First-principles data

Formula, Space group, Case, Method, Remark, Result
the reaction cyclo[CCCH2CH2CHCHCH2CH]* + O* → cyclo[CCCH2CH2CCHCH2CH]* + OH* on Ru(0001), -, -, rev-vdW-DF2, -, breaking C-H bond distance at the TS 1.58 Å; hydrogen-oxygen distance in the activated complex (bond being formed) 1.29 Å; magnitude of the imaginary frequency at the transition state in the rigid-slab approximation 1526 cm-1; Bader charge on the adsorbate in the transition state (net) -1.64 e; ZPE difference between transition state and initial state -0.15 eV
gaseous Co(NMe2)2, -, name: bis(dimethylamido)cobalt, PBE0-D3(BJ)//ωB97X-D3(BJ), not checked against measurements, IE_v 6.78 eV; EA (adiabatic) 0.96 eV
gaseous MoOF3, -, at 10 Pa with 100 Pa N2 as the bath gas, unimolecular rate theory on PBE0-D3(BJ), the same calculation in ωB97M-V missed its lab check on main-group rates, "upper bound on the total one-step unimolecular decomposition rate constant, as log10(k/s⁻¹), at 100 °C -45.5; upper bound on the total one-step unimolecular decomposition rate constant, as log10(k/s⁻¹), at 200 °C -32.5; upper bound on the total one-step unimolecular decomposition rate constant, as log10(k/s⁻¹), at 300 °C -24.1; upper bound on the total one-step unimolecular decomposition rate constant, as log10(k/s⁻¹), at 400 °C -18.3"
an O vacancy near the interface of amorphous HfO2 on amorphous InGa3Zn2O8, -, "0.7 Å into the amorphous InGa3Zn2O8 from interface 1, total charge 0, reaction: the O vacancy + H2 → 2 H on its cations", RPBE, "one path at one site in one model; an end point may not be fully relaxed; more than one step, with one saddle converged; not checked against measurements", forward activation energy 1.38 eV
gaseous GeHF2⁻, -, "singlet, anion of: difluorogermyl radical", ωB97X-D3(BJ), -, d(Ge–H) 1.635 Å; distance from the germanium centre to a ligand fluorine atom 1.838 Å; F–Ge–F valence angle 96 degrees; fluorine–germanium–hydrogen angle 94 degrees
"chlorinated monoclinic HfO2(-111), with 9.2 Cl per nm²", -, "reaction Hf(OCH3)3* + Cl* → Hf vacancy + HfCl(OCH3)3(g) at a top Hf atom (originally bonded to 4 O and 3 Cl), 1.31 nm² cell", r2SCAN+rVV10, not checked against measurements; includes the strain of a crowded layer; may include a rearrangement of the surface, etch product desorption energy 3.33 eV
amorphous In-Ga-Zn oxide (In:Ga:Zn = 1:3:6), -, "Zn atom (neighbours O at 1.87, 1.88 and 1.94 Å; H at 1.66 Å; nearest metal Zn at 3.06 Å; 1.66 Å from the defect) at interstitial H (charge 0; as H on metal; nearest metals Zn at 1.7 Å, Zn at 1.7 Å, Zn at 2.8 Å, Zn at 3.0 Å and Zn at 3.1 Å)", LAK on r2SCAN geometries, a learned potential made the glass; the structure isn't a minimum in HSE06; the isotropic part lacks core polarization; this form is never the stable one in HSE06, isotropic ⁶⁷Zn hyperfine coupling constant -35.9 MHz; principal ⁶⁷Zn hyperfine coupling constant of smallest magnitude -19.0 MHz; ⁶⁷Zn HFC tensor principal value of intermediate magnitude -37.3 MHz; zinc-67 principal hyperfine parameter A of largest magnitude -51.3 MHz
gaseous TeH(NMe2), -, name: (dimethylamido)hydridotellurium, binary-encounter-Bethe (BEB) theory on Hartree-Fock orbitals with an ωB97M-V threshold, not checked against measurements, peak electron-impact TICS 13.1 Å²; electron energy E_max at peak ionization cross section 66 eV
amorphous indium gallium zinc oxide with an atomic ratio of In:Ga:Zn = 2:1:1, -, "Ga atom (bonded to 4 O at 1.79 to 1.88 Å), pristine structure from quench run 7", r2SCAN with semicore states, such values missed their lab check; a learned potential made the glass, ⁷¹Ga C_Q -14.5 MHz
reduced-density amorphous InGaZnO4 (ρ = 4.75 g cm⁻³), -, "In atom (bonded to 5 O; 3.89 Å from the defect) at an O vacancy (charge 0; the missing O was bonded to 2 In and 1 Ga; nearest metals In at 1.7 Å, Ga at 1.7 Å, In at 1.8 Å, Zn at 3.4 Å and In at 3.8 Å)", HSE06 on r2SCAN geometries, "such values missed their lab check, which had only other elements; a learned potential made the glass", ¹¹⁵In NMR quadrupolar coupling parameter C_Q -148 MHz
the gas-phase dissociative electron attachment e⁻ + NbBr2 → NbBr⁻ + Br, -, -, CCSD(T)//ωB97X-D3(BJ), not checked against measurements; a ground state's spin is unsure, "E_th (thermochemical, 0 K) 3.26 eV"
pristine molybdenum (110) substrate, -, "surface Mo atom (bonded to H and 10 Mo; level with the adsorbate-free surface's top heavy atom; one of 2 alike) beside reacted Mo(C6H6)2 (split into C12H11Mo (on Mo) and H (on Mo)), θ = 0.89 nm⁻²", PBEsol ΔSCF on r2SCAN+rVV10 geometries, "its lab check passed, but had no case like this; other products may be lower", Mo 3d5/2 core-level binding energy relative to E_F (calibrated against one experimental peak) 227.70 eV; Mo 3d5/2 chemical shift referenced to the substrate's own Mo 3d5/2 line -0.19 eV
amorphous SiO2 with 4.1 OH per nm², -, "band of the symmetric N-C stretch of CH3 bonded to N (mixed with the rock of CH3 bonded to N; one mode per cell) at the reacting site before the step O-H* + O-SiMe2(NMe2)* → (O)2SiMe2* + HNMe2 (earlier: SiMe2(NMe2)2 binds at O-H and loses NMe2 as HNMe2), 1.5 nm² cell", PBEsol, "one small patch, and a learned potential made the glass", mean bond distance of the stretching bonds 1.467 Å
Ta, Im-3m, "Ta migration by the vacancy mechanism, self-diffusion", RPBE on r2SCAN geometries, -, "E_a for diffusion, equilibrium c_v 3.66 eV"
CH2OH* → CHOH* + H* on Al/Sc-terminated Al3Sc(111), -, -, harmonic transition-state theory on rev-vdW-DF2, this method missed its lab check on barriers, log10 k_fwd (s⁻¹) at 200 °C 1.8; log10 k_fwd (s⁻¹) at 300 °C 3.7; log10 k_fwd (s⁻¹) at 400 °C 5.1; log10 of the backward rate constant in site⁻¹ s⁻¹ at 300 °C and unit coverages 2.0
"hydroxylated (-111) surface of monoclinic ZrO2, with 4.5 bridging OH groups per nm²", -, "reaction O-H* + RuCp2 → O-Ru(C5H5)* + CpH (RuCp2 = bis(cyclopentadienyl)ruthenium), 10 Pa gas pressure, 1.33 nm² cell", transition-state theory on r2SCAN+rVV10, this method missed its lab check on sticking probabilities, k_B T² d ln k/dT for the reaction from the adsorbed state at 250 °C 1.95 eV; log10(ν / s⁻¹) of the reaction out of the adsorbed state at 250 °C 12.3; log10 of the rate constant from the adsorbed state in s⁻¹ at 250 °C -6.5; log10 of the backward rate constant (s⁻¹) at 250 °C 6.8; log10 of the reaction probability per impingement at T = 250 °C -15.8
amorphous indium gallium zinc oxide with an atomic ratio of In:Ga:Zn = 1:3:2, -, "O atom (bonded to 1 In, 1 Ga and 1 Zn; 2.87 Å from the defect) at interstitial H (charge -1; as H on metal; nearest metals Zn at 1.6 Å, In at 2.1 Å, Ga at 2.4 Å, Ga at 3.1 Å and Ga at 3.2 Å)", LAK on r2SCAN geometries, such values missed their lab check; a learned potential made the glass; usually not the lowest form at this charge; includes a lasting rearrangement of the glass, ¹⁷O NMR quadrupolar coupling parameter C_Q 4.73 MHz
outward diffusive transport of oxygen at the stepped (211)-oriented Ir surface, -, "O coverage 9.6 atoms/nm² (7 per cell), most weakly bound atom moving from its most stable subsurface site (depth ≤ 2.15 Å) to its most stable surface site, the rest staying adsorbed", BEEF-vdW + harmonic transition-state theory on rescaled rev-vdW-DF2 geometries and vibrations, "not checked against measurements; metastable, as a structure with another adatom moved lies lower; rough, as the saddle is mainly a motion of other atoms; the saddle leads to a state with another adatom moved", common logarithm of the first-order rate constant (s⁻¹) at 200 °C 12.9; common logarithm of the first-order rate constant (s⁻¹) at 300 °C 13.0; common logarithm of the first-order rate constant (s⁻¹) at 400 °C 13.0
amorphous Al2O3 with 7.2 OH per nm², -, "HfCl4 adsorbed on a full inhibitor layer of acetylacetone (enol) (bound by Hacac + OH* → C5H7O2* + H2O; 3.6 per nm²), 1.11 nm² cell", r2SCAN+rVV10, not checked against measurements; one patch of a glass that a learned potential made; the slab has a lower form, "molecular adsorption energy, E(surface + molecule) − E(surface) − E(molecule) -1.59 eV"
bare W(110), -, "bis(cyclopentadienyl)dimethylhafnium adsorbed on a full inhibitor layer of 3-hexyne (bound by hexyne → C6H9* + ½ H2; 3.4 per nm²), 1.48 nm² cell", transition-state theory on optB88-vdW//r2SCAN+rVV10, not checked against measurements; with estimated vibrations, activation energy for molecular desorption from the Arrhenius equation at 250 °C 0.64 eV; log10 k_des (k_des in s⁻¹) for desorption of the intact molecule at 150 °C 10.1; log10 k_des (k_des in s⁻¹) for desorption of the intact molecule at 250 °C 11.6; log10 k_des (k_des in s⁻¹) for desorption of the intact molecule at 350 °C 12.6
(2×1)-reconstructed Si(100) surface with each dimer atom capped by a single H, -, "ordered monolayer of the alkene C6H12 (Si-H* + R-CH=CH2 → Si-CH2CH2R*, R = butyl), areal density 3.38 nm⁻², 2-molecule supercell", rev-vdW-DF2, this kind of calculation missed its lab check; such changes were mostly too negative, coating-induced vacuum level shift without band bending -0.70 eV
isolated neutral F–Mo atom pair, -, "lowest electronic state found, interaction energy divided by the bare nuclear Coulomb repulsion", scalar-relativistic r2SCAN, not checked against measurements, screening function of the repulsive pair potential at 0.2 Å 0.265; screening function of the repulsive pair potential at 0.25 Å 0.207; screening function of the repulsive pair potential at 0.3 Å 0.162; screening function of the repulsive pair potential at 0.35 Å 0.129; screening function of the repulsive pair potential at 0.4 Å 0.104; screening function of the repulsive pair potential at 0.45 Å 0.0853
aqueous Si–Si hydrolysis of the silicon model cluster Si(OH)3–SiH3, -, "6 additional explicit water molecules, pure water, associative mechanism", B3LYP-D4/C-PCM, this method missed its lab check, free energy difference at 25 °C between the two points that fix the ωB97M-V barrier (upper minus lower) 95.8 kJ mol⁻¹
isolated rhodium atom on a free-standing hexagonal BN monolayer with a divacancy, -, -, r2SCAN+rVV10, this method missed its lab check, depth of the deepest binding site below the free-atom energy (positive if bound) 7.76 eV; transition-state energy for penetration relative to the free atom -7.05 eV; most favorable site energy measured from bulk rhodium -1.98 eV; relative energy of the pass-through transition state (zero: Rh atom in its bulk) -1.26 eV; relative energy of the deepest site (zero: adatom on pristine sheet) -6.76 eV; E_TS for penetration vs. adatom on the pristine sheet -6.05 eV